compound  space group  system  method  vacuum work function [eV]
ordered V3Ge0.5Si0.5  Pm-3, cubic  (201) surface plane  r2SCAN  4.35